Computed values

## tetragonal Cr2CdS4 (I41/amd, #141), aluminum on the cadmium site, substituted fraction x = 1/4
DFT (LDA) results
remark: doubtful: it includes the strain energy of another functional's geometry
substitution energy E_sub: -0.69 eV

## hexagonal Ag2Mg9Sr (P6/mmm, #191), lead on the silver site, substituted fraction x = 1/12
DFT (r2SCAN) results
remark: doubtful
substitution energy E_sub: 0.04 eV

## hexagonal Nb3Te4 (P63/m, #176), cadmium on the niobium site, substituted fraction x = 1/18
SevenNet-0 (machine-learned potential) results
substitution energy E_sub: 1.12 eV

## monoclinic Ga2In4P5As (Cm, #8), germanium on the phosphorus site (site 2 of 5), substituted fraction x = 1/15
DFT (r2SCAN) results
substitution energy E_sub: 1.74 eV